Calculated properties

According to LAK on r2SCAN geometries, an O atom (bonded to 2 In and 1 Zn; 2.99 Å from the defect) at an O vacancy holding two H (charge 0; as two H on metals; the missing O was bonded to 1 In and 2 Ga; nearest metals Ga at 1.6 Å, In at 2.2 Å, Ga at 2.5 Å, Zn at 2.9 Å and Ga at 3.6 Å) in amorphous InGaZnO4 with a low mass density of 5.53 g cm⁻³ (remark: such values missed their lab check; a learned potential made the glass) has an oxygen-17 quadrupolar coupling C_Q of 5.52 MHz.